monoclinic In7AlP4As4 (Pm)
functional: r²SCAN
lattice constant a: 7.283 Å
lattice parameter b: 4.206 Å
lattice parameter c: 13.97 Å

KMnCl3 (P4/mbm), (100) surface, 10.3 Å film
functional: HSE06
remark: not the ground state
ionization potential (IP): 6.82 eV

HgTl4S2 (P-1), (100) surface, 11.6 Å film
functional: vdW-DF-C09
conduction band minimum below the vacuum level: 3.21 eV

NbMo4 (I4/m), (100) surface, 10.6 Å film
functional: MACE-MPA-0 (machine-learned potential)
γ_surf: 2.96 J/m²

cubic TiNbVSn (F-43m)
functional: PBEsol
minimum optical phonon frequency ω_min at the Γ point (imaginary modes negative): 170.4 cm^-1

D022 VPd3 (I4/mmm), (100) surface, 5.7 Å film
functional: r²SCAN
remark: not the ground state; doubtful: it includes the strain energy of another functional's geometry
γ_surf: 1.90 J/m²

orthorhombic perovskite YScO3
functional: r²SCAN
B0: 178 GPa

triclinic BaCaRu2O8 (P-1), chlorine-on-oxygen substitution (4-fold site), 1 in 24
functional: r²SCAN
net spin magnetisation per cell: 11 μ_B
maximum local spin moment: 0.920 μ_B